Computed values

gas-phase reaction MoO2Br2 + Si(NH2)3 → MoOBr2 + Si(O)(NH2)3, second reactant: a molecular model of a K centre, which is a threefold Si with an unpaired electron; surface modeled: silicon nitride / r2SCAN-D4 on a saddle from the learned potential OrbMol-v2 (remark: not checked against measurements; DFT didn't confirm this saddle) / transition-state electronic energy relative to the separated reactants (doublet path, step 2 of 2) 111.0 kJ/mol
Ni(PF$_3$)$_3$ + CH$_4$ → NiH(CH$_3$)(PF$_3$)$_3$ (gas phase, oxidative addition) / r2SCAN-D4 on a saddle from the learned potential OrbMol-v2 (remark: not checked against measurements; DFT didn't confirm this saddle) / relative electronic energy ΔE of the singlet TS (separated reactants as zero) 90.7 kJ/mol